Relaxed structures from a DFT study of interstitial H near the interface of SiO2 on Si(110)

They can include metastable forms and reference structures, such as a clean host or a free molecule. Learned potentials proposed many of the starting structures, and made any amorphous part.

A periodic cell (H7O73Si152, charge -1), relaxed in r2SCAN:
232
Lattice="10.8886 0 0 0 11.5491 0 -0.1241 0.8352 31.0585" pbc="T T T"
Si 1.53 4.105 0.528
Si 1.505 0.315 0.613
Si 7.934 2.157 0.623
Si 7.973 6.081 0.626
Si 2.879 6.051 0.678
Si 1.446 7.899 0.674
Si 2.734 9.87 0.701
Si 6.635 0.207 0.828
Si 2.91 2.202 0.758
Si 6.683 4.134 0.841
Si 8.079 9.924 0.809
Si 6.7 8.033 0.859
Si 9.514 2.202 2.426
Si 0.042 4.117 2.429
Si 9.531 6.041 2.439
Si 0.024 0.3 2.493
Si 0.005 7.96 2.549
Si 9.553 9.911 2.619
Si 4.084 6.041 2.694
Si 4.006 9.884 2.687
Si 5.356 0.251 2.758
Si 4.059 2.209 2.779
Si 5.413 4.119 2.776
Si 5.395 7.993 2.773
Si 8.199 2.197 4.444
Si 8.202 6.043 4.449
Si 1.307 0.283 4.503
Si 1.3 4.128 4.47
Si 1.31 7.965 4.527
Si 6.829 0.273 4.57
Si 2.651 2.208 4.614
Si 6.848 4.122 4.591
Si 2.667 6.045 4.553
Si 6.842 7.971 4.595
Si 2.65 9.898 4.574
Si 8.194 9.902 4.555
Si 9.513 2.198 6.412
Si -0.024 4.128 6.421
Si 9.51 6.051 6.421
Si -0.018 0.277 6.451
Si 5.44 0.279 6.475
Si 4.071 2.205 6.49
Si 5.447 4.125 6.484
Si 4.072 6.045 6.455
Si -0.019 7.97 6.467
Si 5.441 7.971 6.487
Si 4.071 9.9 6.463
Si 9.52 9.899 6.489
Si 8.151 2.202 8.347
Si 1.361 0.275 8.373
Si 6.79 0.276 8.4
Si 2.718 2.204 8.407
Si 1.352 4.127 8.352
Si 6.792 4.127 8.405
Si 2.721 6.049 8.382
Si 8.149 6.053 8.355
Si 1.36 7.973 8.384
Si 6.786 7.975 8.417
Si 2.724 9.899 8.397
Si 8.149 9.899 8.402
Si -0.007 0.276 10.296
Si 4.074 2.201 10.33
Si 9.523 2.202 10.266
Si -0.009 4.133 10.278
Si 5.436 4.128 10.327
Si 4.076 6.053 10.312
Si 9.517 6.059 10.278
Si 0.001 7.976 10.313
Si 5.439 7.978 10.348
Si 4.074 9.899 10.333
Si 9.524 9.898 10.315
Si 5.435 11.824 10.324
Si 2.7 2.203 12.238
Si 8.164 2.201 12.191
Si 1.351 4.135 12.209
Si 6.811 4.132 12.234
Si 2.717 6.057 12.229
Si 8.171 6.06 12.214
Si 8.176 9.899 12.246
Si 1.345 11.822 12.23
Si 6.809 11.82 12.233
Si 1.351 7.98 12.254
Si 6.803 7.985 12.276
Si 2.711 9.907 12.258
Si 4.082 2.203 14.14
Si 9.54 2.199 14.093
Si -0.001 4.125 14.13
Si 5.438 4.122 14.147
Si 9.522 6.05 14.136
Si 4.107 6.072 14.131
Si 5.442 11.842 14.15
Si 0.004 7.969 14.195
Si 5.432 8.011 14.207
Si 4.067 9.923 14.196
Si 9.521 9.888 14.185
Si -0.007 11.82 14.161
Si 8.236 2.21 16.028
Si 1.401 4.124 16.021
Si 6.826 4.115 16.041
Si 2.729 6.038 16.017
Si 8.111 6.075 16.008
Si 2.764 2.202 16.076
Si 1.367 7.972 16.135
Si 2.701 9.913 16.136
Si 8.106 9.902 16.078
Si 1.358 11.858 16.09
Si 6.816 11.858 16.057
Si 6.72 7.988 16.184
Si 9.677 2.376 17.913
Si 0.032 4.392 17.889
Si 4.055 5.961 17.949
Si 4.144 2.189 18.002
Si 5.506 4.101 17.997
Si 9.225 6.237 18.04
Si 10.762 8.008 17.953
Si 9.483 9.999 17.963
Si 5.47 11.793 17.989
Si -0.015 11.875 18.013
Si 5.27 7.938 18.127
Si 3.994 9.978 18.133
H 8.194 7.302 18.474
H 3.256 2.209 19.204
O 8.592 2.595 19.154
O 0.964 4.41 19.292
O 3.141 5.906 19.316
O 6.426 11.68 19.33
O 6.437 4.096 19.368
O 8.812 5.291 19.377
O 8.605 10.147 19.366
O 0.886 11.672 19.391
O 3.124 10.29 19.519
O 5.981 7.657 19.606
Si 8.001 3.971 19.778
Si 1.908 5.36 20.196
Si 0.318 7.96 20.241
Si 7.456 10.846 20.248
Si 1.77 10.694 20.333
O 1.112 6.639 20.784
O 1.034 9.325 20.766
H 9.865 7.932 20.862
Si 6.073 8.189 21.111
O 6.705 9.677 21.088
O 8.06 11.898 21.32
O 8.204 3.848 21.366
O 2.485 4.529 21.456
O 1.99 11.476 21.728
O 4.603 8.283 21.806
O 6.908 7.178 22.092
O 3.083 2.124 22.397
O 4.943 3.982 22.388
Si 3.339 3.715 22.524
Si 8.692 4.508 22.738
O 9.114 6.082 22.715
Si 7.675 0.818 22.813
Si 2.084 0.981 22.941
O 6.531 1.95 22.863
Si 8.068 7.21 23.235
O 9.979 3.721 23.297
O 0.69 1.656 23.425
Si 6.053 3.383 23.42
Si 4.444 8.347 23.41
O 8.417 8.798 23.424
O 8.998 1.294 23.585
O 7.048 11.117 23.593
O 7.358 4.315 23.665
O 3.204 9.28 23.813
Si 10.208 2.273 23.983
O 4.115 6.863 24.003
O 2.908 4.087 24.057
O 5.825 8.9 24.065
Si 7.253 9.658 24.196
O 2.682 11.788 24.26
H 0.398 9.205 24.475
O 0.779 10.067 24.651
O 7.83 6.792 24.809
Si 2.378 10.282 24.776
O 5.299 3.266 24.862
Si 3.854 3.811 25.35
Si 3.59 6.702 25.529
O 10.144 2.501 25.599
O 1.985 6.964 25.609
O 7.632 9.857 25.76
O 10.277 7.151 25.911
O 9.09 4.864 26.135
O 3.971 5.241 26.114
Si 8.805 6.454 26.058
O 3.202 2.696 26.305
O 2.853 10.056 26.318
H 6.761 12.217 26.258
O 4.336 7.849 26.377
Si 9.473 3.418 26.749
Si 0.799 7.021 26.701
Si 6.806 10.845 26.762
O 5.321 10.272 26.924
Si 4.069 9.291 27.061
O 8.128 2.785 27.408
O 8.118 7.024 27.404
O 1.36 1.287 27.587
O 0.887 5.723 27.637
Si 2.631 2.267 27.737
O 1.024 8.27 27.691
O 10.47 3.568 28.022
O 7.479 10.818 28.235
O 9.857 11.995 28.348
O 2.166 3.604 28.534
O 9.693 9.389 28.503
O 3.738 1.47 28.616
Si 0.792 4.454 28.61
O 3.873 8.926 28.631
O 7.368 4.946 28.705
O 5.925 2.83 28.845
Si 7.447 3.347 28.766
Si 7.409 6.546 28.767
Si 0.531 12.098 28.756
O 5.903 7.143 28.853
Si 0.368 9.152 28.855
O 1.112 10.592 28.924
Si 8.933 10.768 28.886
Si 4.764 8.004 29.625
Si 4.805 2.042 29.687
O 8.3 2.907 30.086
O 8.293 6.982 30.07
O 0.657 1.309 30.183
O 0.558 4.892 30.151
O 0.487 8.486 30.32
O 3.761 7.006 30.419
O 5.534 0.88 30.541
O 8.859 10.859 30.492
O 5.526 8.995 30.645
H 3.543 10.708 30.611
O 4.012 3.023 30.7
H 5.596 5.029 30.769

A periodic cell (H7O73Si152, charge -1), relaxed in r2SCAN:
232
Lattice="10.8886 0 0 0 11.5491 0 -0.1241 0.8352 31.0585" pbc="T T T"
Si 1.52 4.094 0.535
Si 1.507 0.318 0.611
Si 7.931 2.159 0.624
Si 7.965 6.082 0.64
Si 2.865 6.043 0.684
Si 1.439 7.899 0.666
Si 2.729 9.869 0.701
Si 6.632 0.209 0.831
Si 2.91 2.202 0.768
Si 6.677 4.133 0.846
Si 8.077 9.929 0.807
Si 6.695 8.037 0.86
Si 9.508 2.197 2.428
Si 0.034 4.113 2.433
Si 9.527 6.039 2.444
Si 0.02 0.297 2.488
Si 0.001 7.957 2.546
Si 9.549 9.908 2.618
Si 4.073 6.04 2.698
Si 3.998 9.883 2.689
Si 5.353 0.248 2.76
Si 4.058 2.205 2.786
Si 5.405 4.118 2.778
Si 5.388 7.993 2.772
Si 8.191 2.193 4.445
Si 8.195 6.04 4.45
Si 1.301 0.279 4.502
Si 1.294 4.123 4.47
Si 1.305 7.962 4.526
Si 6.824 0.268 4.572
Si 2.644 2.203 4.614
Si 6.842 4.119 4.591
Si 2.66 6.041 4.557
Si 6.834 7.968 4.593
Si 2.644 9.895 4.576
Si 8.188 9.897 4.551
Si -0.025 0.271 6.45
Si 9.507 2.192 6.413
Si 10.858 4.122 6.421
Si 9.504 6.047 6.419
Si 5.432 0.271 6.475
Si 4.065 2.199 6.488
Si 5.441 4.119 6.484
Si 4.065 6.039 6.457
Si -0.024 7.964 6.465
Si 5.434 7.965 6.486
Si 4.063 9.893 6.466
Si 9.514 9.893 6.483
Si 8.142 2.193 8.346
Si 1.346 4.12 8.349
Si 8.14 6.05 8.347
Si 1.353 0.267 8.372
Si 6.783 0.266 8.397
Si 2.71 2.196 8.402
Si 6.787 4.121 8.403
Si 2.717 6.041 8.386
Si 1.355 7.965 8.382
Si 6.775 7.968 8.415
Si 2.717 9.891 8.403
Si 8.141 9.889 8.392
Si 4.072 2.192 10.318
Si 9.513 2.19 10.265
Si -0.021 4.122 10.271
Si 5.428 4.121 10.324
Si 4.072 6.05 10.315
Si 9.508 6.051 10.266
Si -0.005 7.968 10.31
Si 4.068 9.885 10.34
Si 9.515 9.886 10.301
Si -0.015 11.813 10.296
Si 5.426 11.812 10.319
Si 5.441 7.97 10.355
Si 2.693 2.189 12.219
Si 8.148 2.185 12.187
Si 1.351 4.124 12.191
Si 6.802 4.122 12.232
Si 2.717 6.047 12.237
Si 8.147 6.06 12.186
Si 1.352 7.97 12.249
Si 8.158 9.875 12.219
Si 1.35 11.805 12.225
Si 6.8 11.799 12.227
Si 6.767 7.976 12.306
Si 2.72 9.889 12.28
Si 4.086 2.176 14.109
Si 9.53 2.181 14.086
Si -0.012 4.109 14.106
Si 5.413 4.119 14.137
Si 9.523 6.043 14.084
Si 4.129 6.106 14.121
Si 9.512 9.892 14.143
Si 5.419 11.803 14.134
Si -0.01 7.97 14.178
Si 4.083 9.853 14.214
Si -0.006 11.809 14.151
Si 5.525 7.983 14.328
Si 1.464 4.098 15.946
Si 8.116 6.01 15.943
Si 2.779 2.158 16.046
Si 8.206 2.19 16.011
Si 6.8 4.086 16.03
Si 2.725 6.052 15.996
Si 8.116 9.936 16.028
Si 6.789 11.847 16.041
Si 1.324 7.962 16.14
Si 1.337 11.84 16.098
Si 2.687 9.896 16.152
Si 6.938 7.971 16.537
Si 0.172 4.178 17.848
Si 9.518 5.926 17.778
Si 9.635 2.319 17.906
Si 4.007 5.965 17.949
H 7.802 7.933 17.876
Si 9.44 9.97 17.938
Si 4.136 2.178 17.985
Si 5.465 4.112 17.98
Si 10.679 7.958 17.96
Si -0.035 11.824 18.04
Si 5.457 11.778 17.983
Si 5.213 7.929 18.187
Si 3.969 9.97 18.162
O 8.597 2.745 19.129
O 8.606 5.499 19.103
H 3.228 2.196 19.174
O 0.97 4.286 19.31
O 3.087 5.854 19.313
O 8.578 10.135 19.349
O 6.422 11.693 19.322
O 6.374 4.126 19.371
O 0.858 11.658 19.425
O 3.121 10.329 19.553
Si 7.961 4.132 19.681
O 5.923 7.612 19.667
Si 1.871 5.3 20.2
Si 0.271 7.923 20.243
Si 7.439 10.84 20.236
Si 1.75 10.676 20.355
O 1.042 9.272 20.728
O 1.023 6.563 20.751
H 9.837 7.94 20.901
Si 6.042 8.197 21.146
O 6.68 9.682 21.081
O 8.278 4.128 21.248
O 8.069 11.886 21.302
O 2.438 4.507 21.484
O 4.577 8.321 21.844
O 1.935 11.441 21.767
O 6.891 7.212 22.144
O 3.079 2.097 22.39
O 4.915 3.993 22.355
Si 3.322 3.691 22.526
Si 8.707 4.615 22.702
Si 7.673 0.845 22.779
O 6.574 2.022 22.77
O 9.143 6.183 22.787
Si 2.057 0.978 22.951
O 9.949 3.749 23.243
Si 8.05 7.277 23.285
O 0.678 1.699 23.41
Si 6.06 3.427 23.364
Si 4.412 8.381 23.445
O 8.375 8.869 23.461
O 8.996 1.308 23.56
O 7.347 4.385 23.579
O 6.994 11.183 23.578
O 3.15 9.285 23.845
Si 10.187 2.311 23.952
O 4.112 6.886 24.022
O 2.915 4.06 24.064
O 5.78 8.968 24.103
Si 7.204 9.735 24.214
O 2.641 11.799 24.284
H 0.335 9.232 24.63
O 0.741 10.098 24.706
O 5.333 3.286 24.819
Si 2.342 10.296 24.814
O 7.799 6.844 24.85
Si 3.887 3.805 25.342
Si 3.587 6.701 25.544
O 10.12 2.544 25.566
O 1.979 6.944 25.627
O 7.598 9.957 25.769
O 10.27 7.167 25.913
O 9.065 4.889 26.135
O 3.989 5.236 26.106
Si 8.793 6.482 26.077
H 6.641 0.723 26.31
O 3.264 2.681 26.307
O 2.846 10.069 26.345
O 4.318 7.853 26.398
Si 9.457 3.439 26.738
Si 0.788 7.03 26.712
Si 6.759 10.9 26.802
O 5.308 10.26 26.997
Si 4.047 9.288 27.096
O 8.12 2.797 27.402
O 8.125 7.047 27.432
O 1.369 1.302 27.571
Si 2.645 2.275 27.727
O 0.856 5.751 27.67
O 1.012 8.297 27.677
O 10.469 3.573 28.001
O 7.476 10.883 28.252
O 9.864 12.026 28.349
O 2.17 3.624 28.496
O 9.685 9.423 28.495
O 3.731 1.474 28.627
Si 0.786 4.454 28.608
O 7.366 4.952 28.702
O 3.835 8.902 28.657
Si 0.542 12.119 28.747
O 5.92 2.836 28.845
Si 7.442 3.353 28.766
Si 7.404 6.552 28.783
Si 0.359 9.175 28.849
O 5.894 7.142 28.859
O 1.112 10.609 28.917
Si 8.935 10.805 28.889
Si 4.752 7.991 29.641
Si 4.801 2.051 29.694
O 8.296 2.911 30.084
O 8.287 6.982 30.085
O 0.678 1.331 30.172
O 0.553 4.861 30.156
O 0.479 8.499 30.309
O 3.764 6.983 30.437
O 5.528 0.887 30.546
O 8.868 10.88 30.497
O 5.518 8.992 30.648
H 3.543 10.707 30.614
O 4.006 3.035 30.701
H 5.599 5.029 30.769

A periodic cell (H7O73Si152, net moment 1 μB), relaxed in r2SCAN:
232
Lattice="10.8886 0 0 0 11.5491 0 -0.1241 0.8352 31.0585" pbc="T T T"
Si 1.534 4.103 0.538
Si 1.512 0.317 0.611
Si 7.935 2.164 0.636
Si 7.973 6.093 0.638
Si 2.881 6.049 0.681
Si 1.454 7.902 0.668
Si 2.74 9.873 0.704
Si 6.639 0.213 0.83
Si 2.909 2.203 0.776
Si 6.687 4.141 0.848
Si 8.082 9.93 0.8
Si 6.696 8.043 0.858
Si 9.518 2.196 2.433
Si 0.042 4.114 2.434
Si 9.534 6.039 2.446
Si 0.026 0.292 2.491
Si 0.011 7.956 2.546
Si 9.555 9.904 2.614
Si 4.087 6.038 2.697
Si 4.007 9.88 2.694
Si 5.361 0.244 2.761
Si 4.068 2.203 2.789
Si 5.416 4.117 2.782
Si 5.397 7.992 2.777
Si 8.202 2.184 4.449
Si 1.31 0.271 4.504
Si 1.305 4.117 4.47
Si 8.205 6.033 4.453
Si 1.315 7.954 4.526
Si 6.834 0.26 4.572
Si 2.653 2.195 4.617
Si 6.854 4.11 4.595
Si 2.67 6.034 4.554
Si 6.845 7.961 4.597
Si 2.652 9.887 4.581
Si 8.198 9.889 4.552
Si 9.519 2.178 6.415
Si -0.02 4.109 6.421
Si 9.516 6.034 6.42
Si -0.013 0.258 6.455
Si 5.443 0.259 6.476
Si 4.076 2.186 6.49
Si 5.451 4.105 6.486
Si 4.076 6.026 6.455
Si -0.014 7.952 6.467
Si 5.443 7.953 6.489
Si 4.073 9.881 6.472
Si 9.527 9.88 6.484
Si 8.157 2.174 8.348
Si 1.357 4.1 8.349
Si 8.153 6.029 8.35
Si 1.365 0.25 8.38
Si 6.796 0.249 8.397
Si 2.722 2.177 8.406
Si 6.799 4.1 8.405
Si 2.725 6.023 8.381
Si 1.366 7.948 8.384
Si 6.791 7.95 8.416
Si 2.728 9.874 8.41
Si 8.154 9.873 8.393
Si 4.085 2.166 10.323
Si 9.525 2.166 10.27
Si -0.008 4.097 10.271
Si 5.441 4.095 10.324
Si 4.083 6.021 10.307
Si 9.523 6.026 10.267
Si 0.004 7.946 10.311
Si 5.443 7.947 10.347
Si 4.08 9.869 10.349
Si 9.53 9.867 10.304
Si 0.002 11.791 10.31
Si 5.442 11.79 10.321
Si 2.713 2.158 12.228
Si 8.161 2.16 12.193
Si 1.366 4.086 12.189
Si 6.808 4.093 12.236
Si 2.718 6.019 12.218
Si 8.169 6.021 12.194
Si 1.364 7.947 12.247
Si 8.182 9.866 12.231
Si 6.807 11.777 12.235
Si 6.808 7.953 12.274
Si 2.729 9.866 12.29
Si 1.357 11.781 12.251
Si 4.083 2.147 14.135
Si 9.538 2.15 14.094
Si 0.018 4.066 14.109
Si 5.422 4.082 14.145
Si 4.098 6.037 14.124
Si 9.571 6.004 14.077
Si 0.016 7.941 14.182
Si 5.439 7.956 14.21
Si 9.539 9.859 14.156
Si 0.009 11.785 14.19
Si 5.432 11.785 14.151
Si 4.053 9.87 14.265
Si 8.169 5.971 15.932
Si 8.198 2.162 16.006
Si 1.478 4.075 15.96
Si 6.808 4.065 16.036
Si 2.731 6.039 16.02
Si 8.111 9.861 16.022
Si 2.787 2.129 16.084
Si 6.833 7.896 16.116
Si 6.787 11.789 16.064
Si 1.319 7.942 16.162
Si 2.681 9.871 16.232
Si 1.326 11.821 16.165
Si 9.527 5.932 17.805
Si 9.603 2.356 17.898
Si 0.193 4.191 17.861
Si 4.07 5.932 17.932
Si 9.413 9.934 17.939
Si 4.159 2.128 18.01
Si 5.486 4.061 17.991
Si 5.471 7.787 18.041
Si 10.698 7.954 18.007
Si 5.483 11.712 18.031
Si 10.742 11.848 18.057
Si 3.777 10.105 18.345
O 8.57 2.779 19.115
O 8.571 5.531 19.098
H 3.776 8.791 19.081
H 3.268 2.21 19.204
O 1.037 4.354 19.285
O 3.164 5.933 19.305
O 8.537 10.031 19.343
O 6.485 11.706 19.333
O 6.361 4.143 19.399
O 2.946 10.989 19.489
O 6.137 7.666 19.556
O 0.481 11.699 19.575
Si 7.95 4.158 19.702
Si 1.953 5.344 20.193
Si 0.39 7.982 20.272
Si 7.468 10.822 20.257
Si 1.609 10.873 20.394
O 1.267 9.307 20.614
O 1.117 6.606 20.762
H 10.005 8.079 21.011
Si 6.116 8.174 21.091
O 6.659 9.698 21.094
O 8.32 4.15 21.25
O 8.14 11.855 21.301
O 2.519 4.513 21.444
O 4.63 8.211 21.753
O 1.723 11.53 21.848
O 6.983 7.203 22.076
O 4.967 3.962 22.33
O 3.097 2.092 22.375
Si 3.372 3.683 22.508
Si 8.734 4.631 22.715
Si 7.75 0.837 22.779
O 6.674 2.035 22.759
O 9.201 6.19 22.783
Si 2.058 1.032 23.018
O 9.956 3.754 23.269
Si 8.105 7.289 23.264
Si 6.106 3.419 23.36
Si 4.445 8.348 23.362
O 8.414 8.884 23.421
O 9.089 1.276 23.544
O 0.759 1.81 23.566
O 7.364 4.418 23.574
O 7.038 11.192 23.572
O 3.201 9.293 23.732
Si 10.207 2.335 24.008
O 2.963 4.065 24.038
O 4.128 6.877 23.984
O 5.816 8.949 24.001
Si 7.228 9.728 24.18
O 2.701 11.785 24.276
H 0.365 9.22 24.635
O 0.79 10.079 24.615
Si 2.39 10.264 24.748
O 5.363 3.261 24.803
O 7.841 6.871 24.83
Si 3.921 3.8 25.328
Si 3.632 6.701 25.521
O 10.08 2.552 25.608
O 2.026 6.957 25.628
O 7.593 9.917 25.743
O 10.305 7.176 25.907
O 9.067 4.911 26.146
O 4.037 5.236 26.078
Si 8.819 6.507 26.075
H 6.709 0.712 26.282
O 3.277 2.692 26.295
O 2.872 10.001 26.277
O 4.397 7.844 26.36
Si 0.825 7.036 26.707
Si 9.443 3.467 26.772
Si 6.785 10.887 26.778
O 5.313 10.288 26.961
Si 4.086 9.272 27.057
O 8.107 2.82 27.424
O 8.142 7.072 27.426
O 1.379 1.311 27.566
Si 2.657 2.283 27.718
O 0.883 5.751 27.655
O 1.042 8.298 27.678
O 10.463 3.597 28.026
O 7.496 10.852 28.229
O 9.876 12.024 28.348
O 2.179 3.628 28.492
O 9.712 9.42 28.491
O 3.746 1.487 28.619
Si 0.801 4.466 28.609
O 3.862 8.896 28.62
O 7.394 4.977 28.722
Si 0.554 12.123 28.743
Si 7.441 3.378 28.79
Si 7.429 6.576 28.783
Si 0.386 9.179 28.845
O 5.915 2.877 28.868
O 5.917 7.156 28.862
O 1.135 10.616 28.91
Si 8.95 10.797 28.88
Si 4.763 7.999 29.63
Si 4.803 2.064 29.696
O 8.298 2.92 30.099
O 8.307 7.01 30.088
O 0.688 1.33 30.172
O 0.576 4.883 30.156
O 0.502 8.505 30.308
O 3.769 6.994 30.426
O 5.538 0.899 30.542
O 8.868 10.874 30.488
H 3.557 10.711 30.62
O 4.001 3.034 30.71
O 5.513 9 30.651
H 5.599 5.03 30.778

A periodic cell (H7O73Si152, charge +1), relaxed in r2SCAN:
232
Lattice="10.8886 0 0 0 11.5491 0 -0.1241 0.8352 31.0585" pbc="T T T"
Si 1.536 4.098 0.537
Si 1.512 0.316 0.608
Si 7.935 2.159 0.63
Si 7.97 6.083 0.647
Si 2.879 6.047 0.678
Si 1.45 7.899 0.673
Si 2.736 9.869 0.701
Si 6.642 0.208 0.835
Si 2.915 2.199 0.769
Si 6.683 4.134 0.849
Si 8.083 9.925 0.805
Si 6.699 8.037 0.86
Si 9.516 2.2 2.43
Si 0.041 4.115 2.433
Si 0.024 0.297 2.488
Si 9.533 6.04 2.451
Si 0.007 7.958 2.551
Si 9.555 9.907 2.618
Si 4.083 6.041 2.696
Si 4.003 9.884 2.69
Si 5.357 0.247 2.763
Si 4.064 2.205 2.789
Si 5.409 4.118 2.781
Si 5.392 7.995 2.776
Si 8.195 2.194 4.444
Si 1.305 0.281 4.5
Si 1.3 4.126 4.47
Si 8.198 6.041 4.453
Si 1.31 7.963 4.529
Si 6.829 0.269 4.572
Si 2.646 2.204 4.614
Si 6.847 4.12 4.593
Si 2.664 6.043 4.553
Si 6.84 7.97 4.596
Si 2.646 9.897 4.576
Si 8.191 9.899 4.551
Si -0.024 0.273 6.447
Si 9.51 2.194 6.41
Si 10.859 4.125 6.418
Si 9.508 6.049 6.42
Si 5.434 0.275 6.473
Si 4.068 2.201 6.487
Si 5.442 4.121 6.482
Si 4.069 6.041 6.453
Si -0.024 7.967 6.466
Si 5.434 7.969 6.487
Si 4.067 9.897 6.464
Si 9.518 9.896 6.483
Si 8.145 2.197 8.342
Si 1.347 4.122 8.345
Si 8.141 6.05 8.348
Si 1.354 0.271 8.368
Si 6.785 0.271 8.395
Si 2.709 2.199 8.399
Si 6.788 4.122 8.402
Si 2.713 6.045 8.377
Si 1.355 7.969 8.381
Si 6.781 7.971 8.415
Si 2.715 9.895 8.397
Si 8.142 9.895 8.392
Si 4.068 2.195 10.318
Si 9.514 2.194 10.261
Si -0.02 4.125 10.268
Si 5.424 4.123 10.318
Si 4.069 6.048 10.304
Si 9.51 6.053 10.265
Si -0.008 7.971 10.309
Si 5.427 7.973 10.345
Si 4.068 9.895 10.332
Si 9.518 9.892 10.301
Si -0.014 11.817 10.292
Si 5.426 11.819 10.316
Si 2.692 2.193 12.222
Si 8.144 2.197 12.18
Si 1.346 4.126 12.191
Si 6.791 4.126 12.229
Si 2.707 6.05 12.22
Si 8.151 6.052 12.19
Si 1.348 7.974 12.25
Si 8.165 9.893 12.227
Si 1.34 11.814 12.228
Si 6.797 11.81 12.225
Si 6.791 7.983 12.274
Si 2.709 9.897 12.264
Si 4.071 2.182 14.122
Si 9.521 2.2 14.077
Si -0.005 4.115 14.112
Si 5.418 4.107 14.147
Si 9.529 6.046 14.089
Si 4.088 6.057 14.13
Si -0.031 11.826 14.145
Si 5.424 11.826 14.142
Si -0.007 7.97 14.185
Si 5.416 7.983 14.213
Si 4.047 9.908 14.223
Si 9.514 9.888 14.156
Si 8.227 2.205 16.017
Si 1.45 4.109 15.97
Si 8.133 6.006 15.963
Si 2.719 6.067 16.024
Si 6.808 11.854 16.038
Si 2.768 2.169 16.062
Si 6.79 4.083 16.052
Si 6.804 7.959 16.135
Si 2.59 9.924 16.119
Si 8.114 9.913 16.051
Si 1.275 11.887 16.107
Si 1.286 7.954 16.176
Si 9.511 5.93 17.821
Si 9.616 2.346 17.936
Si 0.183 4.19 17.886
Si 4.111 2.171 18.012
Si 5.478 4.059 18.02
Si 4.006 5.877 17.968
Si 10.681 7.955 18.03
Si 9.424 9.953 17.965
Si 5.521 11.847 17.996
Si 5.545 7.589 18.13
Si 3.805 10.294 18.101
Si 10.795 11.843 18.055
H 4.529 8.852 18.274
O 8.559 2.768 19.133
O 8.544 5.524 19.104
H 3.234 2.162 19.22
O 1.026 4.333 19.312
O 3.106 5.953 19.332
O 6.427 11.672 19.345
O 6.351 4.129 19.423
O 8.53 10.06 19.35
O 3.062 10.471 19.532
O 0.754 11.657 19.456
O 6.193 7.579 19.618
Si 7.944 4.149 19.729
Si 1.918 5.328 20.239
Si 0.293 7.926 20.316
Si 7.443 10.816 20.272
Si 1.687 10.729 20.397
O 1.091 9.275 20.739
O 1.05 6.569 20.802
H 9.865 7.962 20.976
O 6.662 9.661 21.087
Si 6.144 8.133 21.151
O 8.322 4.156 21.269
O 8.104 11.861 21.303
O 2.528 4.511 21.471
O 4.645 8.162 21.769
O 1.896 11.493 21.778
O 7.016 7.167 22.118
O 3.118 2.097 22.379
O 4.98 3.971 22.361
Si 3.386 3.684 22.54
Si 8.757 4.604 22.744
Si 7.732 0.822 22.8
O 6.657 2.019 22.783
O 9.231 6.161 22.825
Si 2.101 0.997 22.989
O 9.984 3.706 23.248
Si 8.138 7.263 23.309
Si 6.113 3.411 23.393
Si 4.452 8.314 23.384
O 8.431 8.863 23.445
O 0.749 1.719 23.489
O 9.078 1.249 23.553
O 7.391 4.384 23.604
O 7.03 11.157 23.567
O 3.216 9.271 23.731
Si 10.226 2.287 23.994
O 4.131 6.846 24.001
O 5.833 8.912 24.001
O 2.965 4.051 24.066
Si 7.236 9.704 24.198
O 2.723 11.761 24.258
O 0.801 10.075 24.58
H 0.35 9.239 24.715
Si 2.399 10.245 24.745
O 5.368 3.257 24.831
O 7.852 6.848 24.862
Si 3.924 3.788 25.36
Si 3.639 6.687 25.545
O 10.116 2.525 25.593
O 2.037 6.951 25.648
O 7.594 9.907 25.757
O 10.318 7.163 25.918
O 9.1 4.884 26.14
O 4.039 5.224 26.108
Si 8.841 6.479 26.099
H 6.723 0.709 26.28
O 3.28 2.671 26.311
O 2.865 9.98 26.275
O 4.413 7.841 26.359
Si 0.834 7.021 26.726
Si 9.469 3.436 26.764
Si 6.783 10.887 26.785
O 5.304 10.298 26.947
Si 4.09 9.267 27.059
O 8.126 2.801 27.414
O 8.166 7.044 27.447
O 1.38 1.292 27.572
Si 2.659 2.261 27.735
O 0.892 5.729 27.663
O 1.04 8.284 27.697
O 10.483 3.566 28.021
O 7.487 10.847 28.238
O 9.871 12.013 28.346
O 2.188 3.609 28.508
O 9.703 9.41 28.495
O 3.746 1.462 28.632
Si 0.808 4.445 28.616
O 3.872 8.891 28.62
O 7.384 4.954 28.715
Si 0.548 12.111 28.748
Si 7.448 3.355 28.779
Si 7.431 6.552 28.794
O 5.926 2.84 28.855
O 5.923 7.146 28.865
Si 0.375 9.167 28.858
O 1.126 10.604 28.922
Si 8.944 10.788 28.885
Si 4.77 7.992 29.632
Si 4.811 2.045 29.699
O 8.303 2.908 30.095
O 8.309 6.982 30.1
O 0.68 1.325 30.173
O 0.572 4.866 30.159
O 0.485 8.498 30.323
O 3.77 6.993 30.427
O 8.868 10.87 30.493
O 5.541 0.883 30.551
H 3.555 10.703 30.619
O 4.016 3.025 30.711
O 5.519 8.995 30.652
H 5.597 5.031 30.778
